At the r²SCAN ΔSCF on r²SCAN+rVV10 geometries level, a surface O atom (bonded to 2 Hf, and to Ta of the adsorbate; 0.1 Å above the adsorbate-free surface's top heavy atom) beside intact adsorbed TaCl5 on HfO2(-111) (monoclinic, clean surface) (coverage 0.76 per nm²) (remark: its lab check passed, but had no case like this) shows an E_B(O 1s) (adsorbate-free surface E_vac = 0, calibrated to one experimental line) of 536.00 eV, an O 1s BE shift from the substrate signal of 0.52 eV, an O 1s initial-state shift vs. the substrate line of 0.55 eV and an O 1s XPS shift due to final-state effects, measured from the substrate's own peak of -0.03 eV. At the harmonic transition-state theory on rev-vdW-DF2 level, the reaction SiH3Cl* → SiH2Cl* + H* on Si-terminated MnP-type RhSi(011) (axes b < a < c) precovered with 4.4 PF3 per nm² (1.58 nm² cell) (remark: this method missed its lab check on clean surfaces' barriers) shows a 300 °C reverse rate constant per site at unit coverages, log10(k/s⁻¹) of 7.5.